DFT results

Q: What does DFT (r2SCAN) give for RbBiF4 (Cmc21)?
A: The mean electron mass is 0.93 m_e.

Task: estimate the DFT (r2SCAN) result for tetragonal ZnMnBaP2 (No. 119).
Answer: mean electron mass 0.52 m_e

Q: What does DFT (r2SCAN) give for orthorhombic LuSI (No. 59)?
A: The mean electron mass is 1.15 m_e.

Task: estimate the DFT (r2SCAN) result for tetragonal GeCl2 (No. 92).
Answer: mean electron mass 0.73 m_e

Q: What does r2SCAN+rVV10 give for rhombohedral CrAuS2 (No. 166)?
A: The mean electron mass is 0.64 m_e.

Task: estimate the r2SCAN+rVV10 result for tetragonal GaFeTl2Se4 (No. 115).
Answer: mean electron mass 0.46 m_e

Q: What does r2SCAN+rVV10 give for hexagonal Rb3Bi (P63/mmc)?
A: The mean electron mass is 0.11 m_e.

Q: What does DFT (r2SCAN) give for monoclinic Bi2Si2O7 (No. 12)?
A: The mean electron mass is 0.78 m_e.

Task: estimate the r2SCAN+rVV10 result for Ra3SnS4 (Cmc21).
Answer: mean electron mass 0.88 m_e

Q: What does DFT (r2SCAN) give for 2H β-GaSe?
A: The mean electron mass is 0.24 m_e.
In the lab, GaSe (P63/mmc) shows an electron mass of 1.6 m_e (hexagonal, along c).

Q: What does DFT (r2SCAN) give for rhombohedral GaPSe3 (No. 148)?
A: The mean electron mass is 0.64 m_e.

Task: estimate the r2SCAN+rVV10 result for trigonal GaSbCl (No. 164).
Answer: mean electron mass 0.14 m_e

Q: What does DFT (r2SCAN) give for AcGaO3 (Pm-3m)?
A: The mean electron mass is 0.29 m_e.

Task: estimate the DFT (r2SCAN) result for In2AsSeBr (Pmn21).
Answer: mean electron mass 0.21 m_e

Task: estimate the DFT (r2SCAN) result for rhombohedral AgYS2 (No. 166).
Answer: mean electron mass 1.15 m_e

Q: What does r2SCAN+rVV10 give for orthorhombic GaZn2AsTe2 (No. 44)?
A: The mean electron mass is 0.11 m_e.

Q: What does DFT (r2SCAN) give for monoclinic MgSr3Ge2O8 (No. 14)?
A: The mean electron mass is 0.42 m_e.

Q: What does DFT (r2SCAN) give for rhombohedral GaInTe2 (No. 160)?
A: The mean electron mass is 0.24 m_e.

Task: estimate the r2SCAN+D4 result for orthorhombic CuHS (No. 31).
Answer: mean electron mass 0.32 m_e

Task: estimate the DFT (r2SCAN) result for pyrochlore Y2Ge2O7.
Answer: mean electron mass 0.35 m_e

Q: What does DFT (r2SCAN) give for orthorhombic AlZnSbSe (No. 31)?
A: The mean electron mass is 0.16 m_e.

Q: What does DFT (r2SCAN) give for rhombohedral Zn2MgTeO6 (No. 146)?
A: The mean electron mass is 0.32 m_e.

Q: What does r2SCAN+D4 give for 3R-WS2?
A: The mean electron mass is 0.59 m_e.

Q: What does r2SCAN+rVV10 give for trigonal Mn4Ca2As3P (No. 164)?
A: The mean electron mass is 1.17 m_e.